FrLiAl4Sb2Te4 (C2); r2SCAN+D4; volume: 33 Å³ per atom
La2Pa2TiN5 (Immm); r2SCAN; volume: 16 Å³ per atom
fcc Zn; r2SCAN; formation energy: 0.0 eV per atom
Bi2O3 (Fd-3m); r2SCAN+rVV10; formation energy: -1.3 eV per atom [experimental value: Bi2O3 (P21/c): formation enthalpy -573.9 kJ/mol, or -1.19 eV/atom]